PBEsol+D3 run on Li2AgTlCl6 (R3, No. 146), Ge_Tl, 1 in every 4 substituted (remark: doubtful: it includes the strain energy of another functional's geometry) finished: substitution energy = 0.09 eV
PET-OMat-S (machine-learned potential) run on Cu3Sn (P63/mmc, No. 194), Ge_Sn, 1 in every 6 substituted finished: substitution energy = 0.16 eV
r2SCAN+rVV10 run on NbW2S3Te3 (Cm, No. 8), N_S (site 2 of 3), 1 in every 9 substituted finished: substitution energy = 1.52 eV
PET-OMAD-S (machine-learned potential) run on Mg6LaSc (P4/mmm), Zr substituting for Sc, 1 in 4 finished: substitution energy = 0.54 eV
DFT-PBEsol run on AgInSnTe4 (I-4, No. 82), Pb_Sn, 1 in every 5 substituted finished: substitution energy = 0.53 eV
DFT (r2SCAN) run on BaHgSnS4 (Ama2, No. 40), Pb_Ba, 1 in every 4 substituted finished: substitution energy = 4.20 eV
DFT (LDA) run on BaSr2CaSe4 (P2/m), Te substituting for Se (next to 2 Ba, 1 Ca and 3 Sr), 1 in 16 (remark: doubtful: it includes the strain energy of another functional's geometry) finished: substitution energy = 0.91 eV
MACE-MPA-0 (machine-learned potential) run on Zr6NbC7 (R-3m, No. 166), Mn_Zr (site 1 of 3), 1 in every 18 substituted finished: substitution energy = 3.44 eV
DFT-PBEsol run on MnIr2Ga (Fm-3m), Cu substituting for Mn, 1 in 8 finished: substitution energy = 0.62 eV
r2SCAN+D3(BJ) run on Pd2ZnIn (P4/mmm), Cd substituting for In, 1 in 8 (remark: doubtful: it includes the strain energy of another functional's geometry) finished: substitution energy = 0.04 eV
r2SCAN+rVV10 run on SrPbCdO2Cl2 (Cm, No. 8), Se_Cl (next to 2 Cd and 2 Sr), 1 in every 8 substituted finished: substitution energy = 2.75 eV
PET-MAD-S 1.6 (machine-learned potential) run on Co3GaC (Pm-3m), Al substituting for Ga, 1 in 7 finished: substitution energy = -0.69 eV
DFT (LDA) run on BaRh4O8 (R-3m, No. 166), S_O (site 1 of 2), 1 in every 16 substituted (remark: doubtful: it includes the strain energy of another functional's geometry) finished: substitution energy = 1.18 eV
DFT (r2SCAN) run on Ca2PdAl3 (R-3m), In substituting for Al, 1 in 12 finished: substitution energy = 0.00 eV
PET-OMat-S (machine-learned potential) run on PdTeI (P42/mmc), S substituting for Te, 1 in 8 finished: substitution energy = 0.49 eV
SOGGA run on Ba2Nb5O9 (P4/mmm, No. 123), La_Ba, 1 in every 4 substituted finished: substitution energy = 0.48 eV